Computed values

Within DFT-r2SCAN, the (010) surface of Th2CoC (space group Cmcm) (remark: on the Th side of (010), nearest to Co) is found to have an energy of N2's fragments side by side in r2SCAN of -3.33 eV.
Within DFT-r2SCAN, the (0001) rhombohedral Sm₂Mg₂Zn₁₅ surface (space group R-3m) (remark: on the SmZn3 side of (0001), next to Mg, Sm and Zn) is found to have an energy of N2's fragments side by side in r2SCAN of -1.17 eV.
the (10-11) rhombohedral Ca₂RuZn₃ surface (space group R-3m) was studied in DFT-r2SCAN (remark: on (10−11), nearest to Zn), where its energy of N2's fragments side by side in r2SCAN equals -0.49 eV.
Within DFT-r2SCAN, the (01-11) trigonal Mo₂In surface (space group P-3m1) (remark: on (01−11), next to Mo) is found to have an energy of N2's fragments side by side in r2SCAN of -2.16 eV.
Within DFT-r2SCAN, the (01-11) trigonal W₂Al surface (space group P-3m1) (remark: on (01−11), next to Al and W) is found to have an energy of N2's fragments side by side in r2SCAN of -2.81 eV.
Within DFT-r2SCAN, the (111) C15 CaIr₂ surface (space group Fd-3m) (remark: on (111), next to Ca and Ir) is found to have an energy of N2's fragments side by side in r2SCAN of -1.01 eV.
Within DFT-r2SCAN, the (010) surface of CrB-type ScSi (space group Cmcm) (remark: on (010), next to Sc and Si) is found to have an energy of N2's fragments side by side in r2SCAN of -1.96 eV.
the (0001) hexagonal Ba₂RhAg surface (space group P6₃/mmc) was studied in DFT-r2SCAN (remark: on (0001), next to Ba and Rh), where its energy of N2's fragments side by side in r2SCAN equals 1.38 eV.